Simulation summary

Q: What does GGA-PBEsol give for full-Heusler ScPd₂Sn?
A: The elastic stiffness c44 is 67.85 GPa and the Poisson's ratio (Voigt–Reuss–Hill average) is 0.385.